Simulation summary

Ba(OCN)I [Pnma, #62] | r2SCAN+rVV10 | net magnetization: 0.0 μB/atom
copper gold chloride CuAuCl2 [C2/c, #15] | optB86b-vdW | net magnetization: 0.0 μB/atom
MoO3·H2O [Cm, #8] | r2SCAN+rVV10 | net magnetization: 0.0 μB/atom
pyrite-type PtBi2 [Pa-3] | r2SCAN+rVV10 | net magnetization: 0.0 μB/atom
antimony trioxide [P2_1, #4] | r2SCAN+rVV10 | net magnetization: 0.0 μB/atom
Sc2HfSe3S [Amm2] | r2SCAN+rVV10 | net magnetization: 0.0 μB/atom
holmium iridium germanide HoIrGe2 [Immm, #71] | r2SCAN (remark: 4f moments left out) | net magnetization: 0.0 μB/atom
Ba2Ge2Se5 [Pnma, #62] | r2SCAN+rVV10 | net magnetization: 0.0 μB/atom
barium zinc antimonide BaZn2Sb2 [I4/mmm, #139] | r2SCAN+rVV10 | net magnetization: 0.0 μB/atom
bismuth telluride BiTe2 [P-3m1, #164] | vdW-DF3-opt2 | net magnetization: 0.0 μB/atom
cesium thorium bromide Cs2ThBr6 [Fm-3m, #225] | r2SCAN+rVV10 | net magnetization: 0.0 μB/atom
intermetallic LiY2Zn2 [P4/mbm, #127] | r2SCAN | net magnetization: 0.1 μB/atom
SrYRh4 [F-43m] | r2SCAN | net magnetization: 0.0 μB/atom
intermetallic AuZn5 [P-62m, #189] | r2SCAN | net magnetization: 0.0 μB/atom
Fe2O(PO4) [C2/c, #15] | r2SCAN+U | net magnetization: 0.0 μB/atom
manganese rhodium hydride Mn2RhH [I-4m2, #119] | r2SCAN | net magnetization: 0.0 μB/atom
intermetallic La2ReOs3 [P6_3/mmc, #194] | r2SCAN | net magnetization: 0.0 μB/atom
BaMg4P [Cmcm] | r2SCAN | net magnetization: 0.0 μB/atom
MgAs2O4 [P4_2/mbc, #135] | r2SCAN | net magnetization: 0.0 μB/atom
lithium silicide Li3Si [Fm-3m, #225] | r2SCAN | net magnetization: 0.0 μB/atom
Na13Mg4(CO3)8Cl5 [F23, #196] | r2SCAN | net magnetization: 0.0 μB/atom
cesium potassium gold antimonide Cs2KAu3Sb2 [R-3m, #166] | r2SCAN+rVV10 | net magnetization: 0.0 μB/atom
cesium oxide Cs4O [I-43m, #217] | r2SCAN | net magnetization: 0.0 μB/atom
potassium hafnium selenide K2HfSe3 [P-31m, #162] | r2SCAN+rVV10 | net magnetization: 0.0 μB/atom